[r²SCAN+rVV10] a-InGaZnO4 surface at a coverage of 6.9 OH/nm², gain peak (mostly the antisymmetric C-H stretch of CH3 bonded to Sn) in the infrared difference spectrum (after less before, reacting groups only, field normal to the surface, 20 cm-1 line width) of the step O-SnMe3* + H2O → O-SnMe2(OH)* + CH4 (earlier: SnMe4 binds at O-H and loses Me as CH4), 1.2 nm² cell (remark: not checked against measurements; one small patch, and a learned potential made the glass; the product may have lower forms): per-cell gain in infrared absorption intensity, given as that of one equally tall line = 1.0 km/mol
[r²SCAN-D4/SMD//B3LYP-D4 with no outer waters] reaction [Rh(NH3)4(H2O)2]³⁺ + NH3 ⇌ [Rh(NH3)5(H2O)]³⁺ + H2O in aqueous solution (remark: the same calculation in ωB97M-V/SMD missed its lab check; the method's mean absolute error on like measurements is 10.1 log units): log₁₀ K_bind (25 °C) = 10.5
[r²SCAN+rVV10] initially bare Ag(111), after adsorbing 27.8 H per nm², 0.86 nm² cell (remark: a rebuilt layer, which a real surface needn't reach; from a provisional projection): average ICOHP(H–Ag) (added H bound to 4 Ag, one or more of which sit over 0.6 Å above it) = -1.04 eV, avg. H-Ag ICOBI bond order (added H bonded to 4 Ag, ≥1 of them over 0.6 Å above it) = 0.13
[hybrid DFT (HSE06)] monoclinic HfO2 in P21/c, Si on Hf's site next to Ta on Hf's site, charge 0, spin 1/2, about C1 symmetry, nucleus: O with 3 Hf at 2.06 to 2.14 Å, 2.72 Å from the atom with the most spin: p-orbital spin population in the atom's PAW sphere = 0.014 electrons
[r²SCAN+rVV10] Co diffusion along the coincidence interface of Cu(111) with two sheets of 2H-MoS2, matched at 19:12 surface cells, rotated by 6.6°, MoS2 strained by -0.2% and -0.2% (remark: the same calculation in r2SCAN missed its lab check; an idealized interface): substitutional Co energy relative to the most stable Co site there = 0.00 eV, energy of the Co_Cu–V_Cu pair relative to the most stable Co state there = 0.39 eV, interstitial or interstitialcy Co defect energy, with the most stable Co state there as zero = 0.39 eV
[r²SCAN+rVV10] HfCp(NMe2)3 adsorbed on hydroxylated wurtzite ZnO(0001), with 5.6 bridging OH per nm², coverage 0.92 per nm², intact (remark: partly dissociated, with a bond stretched by over 18%; the slab has an unscreened polarization field; a bond of the surface opens): surface preparation energy (distortion to the adsorption geometry) = 1.96 eV, energy cost of distorting the adsorbate from its free geometry to its adsorbed geometry = 3.28 eV, interaction term of the adsorption energy, with adsorbate and surface in their deformed geometries = -7.60 eV, nonlocal dispersion component of E_ads = -0.94 eV
[ωB97M-V//ωB97X-D3(BJ)] gaseous Cu(OH)(iPr-amd)⁺, cation of: (N,N'-diisopropylacetamidinato)(hydroxo)copper: spin multiplicity of the lowest electronic state = 3
[r²SCAN+rVV10] amorphous SiO2 with 4.1 OH per nm², band of the N-C stretch of CH3 bonded to N (mixed with the C-C stretch of CH3 bonded to C; the lower in wavenumber of 2 such; one mode per cell) at the reacting site before the step (O)2Hf(NEtMe)2* + H2O → (O)2Hf(NEtMe)(OH)* + HNEtMe (earlier: Hf(NEtMe)4 binds at O-H and loses NEtMe as HNEtMe, then the grafted group loses NEtMe as HNEtMe to another O-H), 1.5 nm² cell (remark: one small patch, and a learned potential made the glass): average bond length for the stretching mode = 1.456 Å, Cartesian interatomic force constant along the bond = 19.5 eV/Å², relative weight of the specified vibration in the band = 29 %
[r²SCAN+rVV10//rev-vdW-DF2] CH3CH(CH3)N* → CH3C(CH3)N* + H* on η2-CuAl(001) (Al/Cu-terminated, axis convention b < c < a) (remark: the same calculation in rev-vdW-DF2 missed its lab check): intrinsic activation energy of the surface step, from the adsorbed reactant = 0.31 eV
[DFT (r2SCAN)] amorphous InGaO_x (In/Ga = 1/5), O atom (bonded to 1 In and 2 Ga; 1.86 Å from the defect) at interstitial H (charge +1; as a hydroxyl; nearest metals Ga at 2.4 Å, Ga at 2.6 Å, Ga at 2.7 Å, In at 2.8 Å and In at 2.9 Å) (remark: not checked against measurements; a learned potential made the glass; without the cell's charged background, about 0.2 eV higher per unit of positive charge; with the core hole its sign may differ): ΔE_B(O 1s, initial state) with respect to the pristine-film O average = 0.34 eV, initial-state O 1s core-level binding energy shift relative to the same atom in the defect-free structure = 0.03 eV
[DFT (LDA)] TiO2:Lu,H (rutile, 1 Lu_Ti + 1 H_i in 16 f.u.), lowest arrangement found, stress-free, space group P1 (remark: not checked against measurements; the rutile cell can't hold a distortion that may lower it; 4f levels left out): computed energy band gap = 1.94 eV
[DFT (r2SCAN)] ZnS in P63mc, wurtzite structure, in tension along [0001], other stresses relaxed: [2-1-10] lateral strain at a longitudinal tensile strain of 1% = -0.2 %, [2-1-10] lateral strain at a longitudinal tensile strain of 2.5% = -0.6 %, [2-1-10] lateral strain at a longitudinal tensile strain of 5% = -1.1 %, [2-1-10] lateral strain at a longitudinal tensile strain of 7.5% = -1.5 %, [2-1-10] lateral strain at a longitudinal tensile strain of 10% = -1.8 %, [2-1-10] lateral strain at a longitudinal tensile strain of 12.5% = -1.9 %
[TASK] interstitial O near the interface of SiO2 on the polar faces of 4H-SiC (model 3), 1.0 Å into the amorphous SiO2 from interface 1, the Si face, (0001), of 4H-SiC against SiO2, bonded to 2 Si at charge 0, bonded to 2 Si at charge -2 (remark: one site in one model; one charge is only metastable; its rebonding leaves an atom further out short of a bond; the defect moves or rebonds away from this site; the same calculation in HSE06 missed its lab check): 0/-1 CTL referenced to the 4H-SiC VBM = 3.83 eV
[hybrid DFT (HSE06)] zinc-blende InP, Si incorporated on the In sublattice next to O incorporated on the P sublattice, charge +1, spin 1/2, about Cs symmetry, nucleus: In with 1 O at 2.27 Å and 3 P at 2.55 to 2.65 Å, 4.02 Å from the atom with the most spin (remark: this charge is never the stable one; the isotropic part lacks core polarization): indium-115 isotropic HFC constant = 140 MHz, ¹¹⁵In anisotropic HF coupling A_aniso (A∥ = A_iso + 2A_aniso) = 11.6 MHz
[DFT (r2SCAN)] amorphous In-Zn oxide (In:Zn = 2:1), O atom (bonded to 2 In and 2 Zn; 2.47 Å from the defect) at interstitial H (charge -1; as H on metal; nearest metals In at 1.8 Å, Zn at 2.2 Å, Zn at 2.5 Å, In at 2.7 Å and In at 3.0 Å) (remark: not checked against measurements; a learned potential made the glass; usually not the lowest form at this charge; includes a lasting rearrangement of the glass; without the cell's charged background, about 0.2 eV higher per unit of positive charge; with the core hole its sign may differ): ΔE_B(O 1s, initial state) with respect to the pristine-film O average = -0.30 eV, initial-state O 1s core-level binding energy shift relative to the same atom in the defect-free structure = -0.22 eV
[PBEsol ΔSCF on r²SCAN+rVV10 geometries] bare (111)-oriented copper surface, surface Cu atom (bonded to 9 Cu, and to O of the adsorbate; 0.1 Å above the adsorbate-free surface's top heavy atom; one of 2 alike) beside intact adsorbed Al(OMe)3, coverage 1.14 per nm² (remark: its lab check passed, but had no case like this): Cu 2p3/2 BE (vs. E_F, one-point calibration to experiment) = 932.46 eV, Cu 2p3/2 core-level shift with respect to the substrate line = -0.35 eV